Calculated properties

wurtzite beryllium monoxide [#186] (uniaxial strain ∥ [112̄0]: +2%) was studied in PBEsol, where its strain energy equals 2.999 meV per atom and its uniaxial stress σ (positive in tension) equals 7.388 GPa.
Cu2GeS2Se [Imm2] (+1% biaxial strain in the (001) plane, other dimensions held) was studied in HISS, where its strain energy equals 1.919 meV per atom and its average of the two in-plane principal stresses (tension taken as positive) equals 1.554 GPa.
K2AgSb [Cmcm] (-2.25% uniaxial strain along [100], other dimensions held) was studied in r²SCAN+SOC, where its strain energy equals 2.258 meV per atom and its uniaxial stress σ (positive in tension) equals -0.963 GPa.
Within PBEsol, calcite-type GaBO3 [R-3c] (+1.6% uniaxial strain along [0001]) is found to have a strain energy of 1.494 meV per atom and a uniaxial stress σ (positive in tension) of 3.663 GPa.
Within r²SCAN+SOC, Ag₂Rb₂SeTe [#187] (-3% (101̄0) biaxial strain, out-of-plane dimension fixed) is found to have a strain energy of 12.23 meV per atom and an average of the two in-plane principal stresses (tension taken as positive) of -2.184 GPa.
Within PET-OMat-S (machine-learned potential), InAu₂Y₃ [#123] (ε_biax = +1% in the (100) plane) is found to have a strain energy of 1.508 meV per atom and an average of the two in-plane principal stresses (tension taken as positive) of 0.969 GPa.
Within WC, BiCaS₂Br [#12] (ε_biax = +1% in the (010) plane) is found to have a strain energy of 1.104 meV per atom and an average of the two in-plane principal stresses (tension taken as positive) of 0.648 GPa.
MgCdS₂ [#31] (uniaxial strain ∥ [001]: +2.4%) was studied in optB88-vdW, where its strain energy equals 1.172 meV per atom and its uniaxial stress σ (positive in tension) equals 0.715 GPa.
Within SevenNet-0 (machine-learned potential), aluminum orthoniobate [#30] (uniaxial strain ∥ [100]: +0.8%) is found to have a strain energy of 0.535 meV per atom and a uniaxial stress σ (positive in tension) of 2.044 GPa.
Within r2SCAN, Al₂In₃AsSb₄ [#160] (+2% (101̄0) biaxial strain, out-of-plane dimension fixed) is found to have a strain energy of 9.041 meV per atom and an average of the two in-plane principal stresses (tension taken as positive) of 2.197 GPa.
Within r2SCAN, GaAlN2 [Pmn21] (-3% biaxial strain in the (001) plane) is found to have a strain energy of 31.30 meV per atom and an average of the two in-plane principal stresses (tension taken as positive) of -15.81 GPa.
Within PET-OMAD-S+D3(BJ) (machine-learned potential), wurtzite magnesium telluride (ε_biax = -0.75% in the (0001) plane) is found to have a strain energy of 0.637 meV per atom and an average of the two in-plane principal stresses (tension taken as positive) of -0.436 GPa.
Within PBEsol, In₂ScYN₄ [#99] (ε_biax = -1% in the (001) plane) is found to have a strain energy of 2.394 meV per atom and an average of the two in-plane principal stresses (tension taken as positive) of -3.084 GPa.
Within PBEsol, AgLuSSe [#166] (+3% (112̄0) biaxial strain, out-of-plane dimension fixed) is found to have a strain energy of 17.46 meV per atom and an average of the two in-plane principal stresses (tension taken as positive) of 4.020 GPa.
Within PBEsol, Pd₂Cl₅F₃ [#8] (ε_biax = -3.6% in the (001) plane) is found to have a strain energy of 11.44 meV per atom and an average of the two in-plane principal stresses (tension taken as positive) of -2.860 GPa.
hexagonal diamond elemental silicon [#194] (ε_biax = -1% in the (112̄0) plane) was studied in PET-OMAD-S (machine-learned potential), where its strain energy equals 2.129 meV per atom and its average of the two in-plane principal stresses (tension taken as positive) equals -1.732 GPa.
Within rev-vdW-DF2, r-BN [R3m] (-0.75% biaxial strain in the (0001) plane) is found to have a strain energy of 3.526 meV per atom and an average of the two in-plane principal stresses (tension taken as positive) of -8.416 GPa.
AlGa₂BN₄ [#111] (+1.5% (001) biaxial strain, out-of-plane dimension fixed) was studied in MS2, where its strain energy equals 6.863 meV per atom and its average of the two in-plane principal stresses (tension taken as positive) equals 7.569 GPa.
Hg₃BeS₄ [#121] (ε_biax = +1% in the (001) plane) was studied in r2SCAN, where its strain energy equals 0.894 meV per atom and its average of the two in-plane principal stresses (tension taken as positive) equals 0.634 GPa.
Within LDA, marcasite-type ruthenium diarsenide [#58] (uniaxial strain ∥ [001]: +1%) is found to have a strain energy of 1.097 meV per atom and a uniaxial stress σ (positive in tension) of 2.395 GPa.
Within LDA, InHg₂AgSe₄ [#121] (ε_biax = -2% in the (001) plane) is found to have a strain energy of 3.001 meV per atom and an average of the two in-plane principal stresses (tension taken as positive) of -0.856 GPa.
Within r²SCAN+D3(BJ)-ATM, chalcopyrite magnesium germanium diphosphide (ε_biax = -2% in the (100) plane) is found to have a strain energy of 5.971 meV per atom and an average of the two in-plane principal stresses (tension taken as positive) of -2.239 GPa.
Within LDA, Ag2HgGeTe4 [I-4] (-0.75% biaxial strain in the (001) plane) is found to have a strain energy of 0.493 meV per atom and an average of the two in-plane principal stresses (tension taken as positive) of -0.339 GPa.
Zn₃CdSe₄ [#160] (ε_biax = +2.4% in the (112̄0) plane) was studied in BLYP, where its strain energy equals 8.547 meV per atom and its average of the two in-plane principal stresses (tension taken as positive) equals 2.161 GPa.